DFT results

crystal	symmetry	system	functional	result
3R-AlAgO2	-	Ag 3d core-level photoemission, reference: silver, in space group 225	DFT (r2SCAN)	binding energy from the valence band top 367.59 eV; binding energy shift -0.71 eV; initial state part of the shift -1.42 eV; screening part of the shift 0.71 eV
α-SrSiO3	C2/c	Sr 3d5/2 core-level photoemission	hybrid DFT (HSE06)	binding energy from the valence band top 129.29 eV
gamma-orthorhombic B	-	B 1s core-level photoemission, reference: ZrB2, in space group 191	DFT (r2SCAN)	binding energy from the valence band top 187.43 eV; binding energy shift -0.47 eV; initial state part of the shift -0.97 eV; screening part of the shift 0.50 eV
SnCaO3	Pnma	Ca 2p3/2 core-level photoemission	hybrid DFT (HSE06)	binding energy from the valence band top 342.40 eV
Zn2Ge3O8	P4332	Zn 2p3/2 core-level photoemission	hybrid DFT (HSE06)	binding energy from the valence band top 1016.06 eV
chalcopyrite CuGaS2	I-42d	Ga 2p core level, reference: gallium, in space group 64	DFT (r2SCAN)	binding energy from the valence band top 1117.57 eV; binding energy shift 1.17 eV; initial state part of the shift 0.28 eV; screening part of the shift 0.88 eV
wurtzite MgSe	-	Mg 2p3/2 core-level photoemission	hybrid DFT (HSE06)	binding energy from the valence band top 48.78 eV
Cu2SiS3	Cmc21	S 2p3/2 core level	hybrid DFT (HSE06)	binding energy from the valence band top 161.79 eV